Simulation summary

Sc4Co3Pt (R-3m) by r2SCAN → scandium 3d occupation number per atom 1.9, band center ε_3d − EF of occupied Sc states -1.97 eV, cobalt 3d occupation number per atom 7.9, band center ε_3d − EF of occupied Co states -1.78 eV, platinum 5d occupation number per atom 8.9, band center ε_5d − EF of occupied Pt states -3.98 eV
LiPaUSe4 (Imma) by r²SCAN+rVV10 → selenium 4p occupation number per atom 4.5, DOS-weighted average of E − E_VBM over occupied Se 4p states -3.31 eV
Y8RuAg2 (C2/m, no. 12) by r2SCAN → yttrium 4d occupation number per atom 2.1, band center ε_4d − EF of occupied Y states -1.26 eV, ruthenium 4d occupation number per atom 7.5, band center ε_4d − EF of occupied Ru states -1.93 eV, silver 4d occupation number per atom 9.7, band center ε_4d − EF of occupied Ag states -5.18 eV
C9H6O (P212121) by r²SCAN+rVV10 → carbon 2p occupation number per atom 2.8, DOS-weighted average of E − E_VBM over occupied C 2p states -4.43 eV, hydrogen 1s occupation number per atom 0.7, DOS-weighted average of E − E_VBM over occupied H 1s states -6.01 eV, oxygen 2p occupation number per atom 4.6, DOS-weighted average of E − E_VBM over occupied O 2p states -3.45 eV
LaSe2F (Pm, no. 6) by r²SCAN+rVV10 → lanthanum 5d occupation number per atom 1.4, DOS-weighted average of E − E_VBM over occupied La 5d states -3.66 eV, lanthanum 4f occupation number per atom 0.2, DOS-weighted average of E − E_VBM over occupied La 4f states -2.84 eV, selenium 4p occupation number per atom 4.2, DOS-weighted average of E − E_VBM over occupied Se 4p states -2.66 eV
Ag2PS3 (silver hexathiohypodiphosphate) (P2_1/c, no. 14) by r2SCAN → silver 4d occupation number per atom 9.9, DOS-weighted average of E − E_VBM over occupied Ag 4d states -3.07 eV, phosphorus 3p occupation number per atom 2.9, sulfur 3p occupation number per atom 4.7, DOS-weighted average of E − E_VBM over occupied S 3p states -3.13 eV
ScTaNi2Sn2 (Pmn2_1, no. 31) by r2SCAN → scandium 3d occupation number per atom 1.9, DOS-weighted average of E − E_VBM over occupied Sc 3d states -1.79 eV, tantalum 5d occupation number per atom 4.0, DOS-weighted average of E − E_VBM over occupied Ta 5d states -2.37 eV, nickel 3d occupation number per atom 8.8, DOS-weighted average of E − E_VBM over occupied Ni 3d states -2.30 eV
Y2UO6 (Immm, no. 71) by r2SCAN → oxygen 2p occupation number per atom 4.7, DOS-weighted average of E − E_VBM over occupied O 2p states -2.15 eV
Mg12ZnIn3 (P4/mmm) by r2SCAN → zinc 3d occupation number per atom 10, band center ε_3d − EF of occupied Zn states -7.38 eV, indium 5s occupation number per atom 1.7, band center ε_5s − EF of occupied In states -5.62 eV, indium 5p occupation number per atom 3.6, band center ε_5p − EF of occupied In states -2.50 eV
C3H5N3O5Sr (Ima2, no. 46) by r²SCAN+rVV10 → carbon 2p occupation number per atom 1.8, DOS-weighted average of E − E_VBM over occupied C 2p states -6.12 eV, oxygen 2p occupation number per atom 4.9, DOS-weighted average of E − E_VBM over occupied O 2p states -2.96 eV, nitrogen 2p occupation number per atom 3.9, DOS-weighted average of E − E_VBM over occupied N 2p states -3.88 eV
PtSi (Cmcm) by r2SCAN → platinum 5d occupation number per atom 9.0, band center ε_5d − EF of occupied Pt states -4.14 eV, silicon 3p occupation number per atom 2.7, band center ε_3p − EF of occupied Si states -4.43 eV
BaFeGa3 (Pm-3m, no. 221) by r2SCAN → barium 5p occupation number per atom 5.9, band center ε_5p − EF of occupied Ba states -13.74 eV, iron 3d occupation number per atom 6.9, band center ε_3d − EF of occupied Fe states -2.68 eV, gallium 4s occupation number per atom 1.4, band center ε_4s − EF of occupied Ga states -6.29 eV